{"compound": "Cr2Mg5O7", "space_group": "#156", "method": "r²SCAN+U", "largest atomic moment [μB]": 2.75, "magnetisation [T]": 0.00, "size of the spin polarisation at Fermi level [%]": 0.0, "lead of parallel spins over the best other order [meV per magnetic atom]": -182}
{"compound": "TcCrSr2O6", "space_group": "#123", "method": "DFT-r2SCAN", "largest atomic moment [μB]": 2.08, "magnetisation [T]": 0.00, "size of the spin polarisation at Fermi level [%]": 0.0}
{"compound": "VWC2", "space_group": "P63/mmc", "method": "DFT-r2SCAN", "largest atomic moment [μB]": 0.80, "magnetisation [T]": 0.30, "size of the spin polarisation at Fermi level [%]": 89, "lead of parallel spins over the best other order [meV per magnetic atom]": 13.3}
{"compound": "VUN2", "space_group": "#62", "method": "DFT-r2SCAN", "remark": "the magnetic order is undecided", "largest atomic moment [μB]": 1.16, "magnetisation [T]": 0.28, "size of the spin polarisation at Fermi level [%]": 54, "lead of parallel spins over the best other order [meV per magnetic atom]": -1}
{"compound": "TiMnO2F2", "space_group": "#47", "method": "r²SCAN+U", "largest atomic moment [μB]": 4.18, "magnetisation [T]": 0.00, "lead of parallel spins over the best other order [meV per magnetic atom]": -22}
{"compound": "MnMg3N", "space_group": "#221", "method": "DFT-r2SCAN", "largest atomic moment [μB]": 4.29, "magnetisation [T]": 0.60, "size of the spin polarisation at Fermi level [%]": 30, "lead of parallel spins over the best other order [meV per magnetic atom]": 112}
{"compound": "Mo2CeBaO6", "space_group": "#4", "method": "r²SCAN+U", "largest atomic moment [μB]": 1.60, "magnetisation [T]": 0.17, "lead of parallel spins over the best other order [meV per magnetic atom]": -52}
{"compound": "Co2Rb2O5", "space_group": "#15", "method": "r²SCAN+U", "largest atomic moment [μB]": 2.75, "magnetisation [T]": 0.00, "lead of parallel spins over the best other order [meV per magnetic atom]": -448}
{"compound": "CuAg3F6", "space_group": "#14", "method": "r²SCAN+rVV10", "largest atomic moment [μB]": 1.06, "magnetisation [T]": 0.00, "lead of parallel spins over the best other order [meV per magnetic atom]": -11}
{"compound": "Pt2NiCo4Fe", "space_group": "#123", "method": "DFT-r2SCAN", "largest atomic moment [μB]": 3.13, "magnetisation [T]": 1.48, "size of the spin polarisation at Fermi level [%]": 67, "lead of parallel spins over the best other order [meV per magnetic atom]": 88}
{"compound": "Sc2FeMnO6", "space_group": "#14", "method": "DFT-r2SCAN", "largest atomic moment [μB]": 3.77, "magnetisation [T]": 0.00, "lead of parallel spins over the best other order [meV per magnetic atom]": -125}
{"compound": "GaCo4Y4", "space_group": "#12", "method": "DFT-r2SCAN", "remark": "the magnetic order is undecided", "largest atomic moment [μB]": 1.39, "magnetisation [T]": 0.22, "size of the spin polarisation at Fermi level [%]": 3, "lead of parallel spins over the best other order [meV per magnetic atom]": 0.0}
{"compound": "Mn2CoK2S4", "space_group": "#21", "method": "DFT-PBE", "largest atomic moment [μB]": 3.56, "magnetisation [T]": 0.00, "size of the spin polarisation at Fermi level [%]": 0.0}
{"compound": "Cr5Sr4O9", "space_group": "#65", "method": "r²SCAN+rVV10", "largest atomic moment [μB]": 2.74, "magnetisation [T]": 0.00, "lead of parallel spins over the best other order [meV per magnetic atom]": -337}
{"compound": "Ni2AgLiF6", "space_group": "#71", "method": "DFT-PBEsol", "largest atomic moment [μB]": 1.53, "magnetisation [T]": 0.00, "lead of parallel spins over the best other order [meV per magnetic atom]": -121}
{"compound": "TiCrO4", "space_group": "#31", "method": "DFT-r2SCAN", "remark": "the magnetic order is undecided", "largest atomic moment [μB]": 1.81, "magnetisation [T]": 0.39, "size of the spin polarisation at Fermi level [%]": 100, "lead of parallel spins over the best other order [meV per magnetic atom]": 2}